Calculated properties

- MgBe$_3$SiC$_3$ (P2$_1$/m): r2SCAN electronic permittivity by r2SCAN 6.79
- black orthorhombic CsPbI$_3$: r2SCAN electronic permittivity by r2SCAN 4.98
- Li$_4$ScSbO$_6$ (C2): r2SCAN electronic permittivity by r2SCAN 3.45
- NaCaAs (F-43m): r2SCAN electronic permittivity by r2SCAN 5.72
- Li$_6$OF$_4$ (R-3m): r2SCAN electronic permittivity by r2SCAN 2.08
- AlOCl (P42/nmc): r2SCAN electronic permittivity by r2SCAN 2.86
- Lu2Hf4O11 (Cm): r2SCAN electronic permittivity by r2SCAN 4.44
- Li$_2$MgS$_2$ (P6$_3$mc): r2SCAN electronic permittivity by r2SCAN 3.61
- Al2SiO4F2 (Cm): r2SCAN electronic permittivity by r2SCAN 2.56
- Cs$_2$PbBr$_2$Cl$_4$ (I4/mmm): r2SCAN electronic permittivity by r2SCAN 3.46
- Li2SiF6 (P312): r2SCAN electronic permittivity by r2SCAN 1.92
- trigonal HfMo$_2$O$_8$ (P-3m1): r2SCAN electronic permittivity by r2SCAN 3.32
- KAgPdF$_6$ (P3m1): r2SCAN electronic permittivity by r2SCAN 3.41
- SrTa$_2$O$_6$ (P4/mmm): r2SCAN electronic permittivity by r2SCAN 4.71
- Cs$_2$RbCl$_3$ (Immm): r2SCAN electronic permittivity by r2SCAN 2.34
- LuAlO$_3$ (Pnma): r2SCAN electronic permittivity by r2SCAN 3.82
- GeCl$_2$ (Fdd2): r2SCAN electronic permittivity by r2SCAN 4.01
- RbHgNbF$_6$ (F-43m): r2SCAN electronic permittivity by r2SCAN 2.12
- RbBi$_2$F$_7$ (C2/m): r2SCAN electronic permittivity by r2SCAN 2.74
- celestine (SrSO$_4$) (Pnma): r2SCAN electronic permittivity by r2SCAN 2.68
- Cs2P3 (Fmmm): r2SCAN electronic permittivity by r2SCAN 4.53
- CaBi$_2$Se$_4$ (R-3m): r2SCAN electronic permittivity by r2SCAN 10.93
- SiO$_2$ (I-42d): r2SCAN electronic permittivity by r2SCAN 2.13 [measured: SiO2 (amorphous): electronic permittivity 2.15 (high-frequency dielectric constant)]
- HfONH (Pnma): r2SCAN electronic permittivity by r2SCAN 5.13
- LaAlSiO$_5$ (P3$_1$): r2SCAN electronic permittivity by r2SCAN 3.20
- Li$_2$B$_4$O$_7$ (Pmn2$_1$): r2SCAN electronic permittivity by r2SCAN 2.67
- Li5AuO4 (Fddd): r2SCAN electronic permittivity by r2SCAN 3.58
- CaO$_2$ (Pna2$_1$): r2SCAN electronic permittivity by r2SCAN 3.21
- NbTe$_2$Br$_2$ (C2/m): r2SCAN electronic permittivity by r2SCAN 8.73
- ordered NaCuSe$_{0.75}$S$_{0.25}$ (P4mm): r2SCAN electronic permittivity by r2SCAN 6.81
- NaBeP (P6$_3$/mmc): r2SCAN electronic permittivity by r2SCAN 6.56
- Sn$_2$SbSe$_2$I$_3$ (Cmc2$_1$): r2SCAN electronic permittivity by r2SCAN 9.20